Calculated properties

In2SbI (P6_3mc), -1% biaxial strain in the (0001) plane | PBE+D3(BJ) | elastic strain energy 1.112 meV per atom | average in-plane stress (σxx + σyy)/2 (tensile > 0) -0.457 GPa
ScGe2SbS5 (P3m1) | rVV10 (remark: without LO-TO splitting) | maximum zone-center phonon frequency (no LO-TO splitting) 313 1/cm
SrCaSn2O6 (I-42m) | DFT-LDA (remark: doubtful) | directionally averaged hole effective mass (harmonic mean) 1.599 mₑ
Cd3SSe2 (P-3m1) | GGA-PBE (remark: doubtful: it includes the strain energy of another functional's geometry) | enthalpy of formation -0.46 eV per atom